DFT results

compound & space group & method & result \\
\hline
Ba₃NdRu₂O₉ & P6₃/m & r2SCAN & basal-plane hole effective mass 12 m₀; hole effective mass along the c axis 12 m₀ \\
Cu$_{2}$ZrTeS$_{2}$ & C2/m & r2SCAN & effective hole mass parallel to b 0.24 m₀; hole effective mass at 4° from the a axis 1.6 m₀; hole mass 4° off the ab-plane normal 9.8 m₀ \\
Li$_{5}$Nb$_{6}$O$_{18}$ & P1 & r2SCAN & hole effective mass along a direction 22° from [1−10] 15 m₀; hole effective mass m$_{h}$* at 19° from the (100) normal 26 m₀; m$_{h}$* (12° from c) 33 m₀ \\
KScGeTe$_{3}$ & P2$_{1}$/m & r²SCAN+rVV10 & effective mass of holes in the [101] direction 0.75 m₀; effective hole mass parallel to b 0.76 m₀; hole effective mass along a direction 14° from [10−1] 9.0 m₀ \\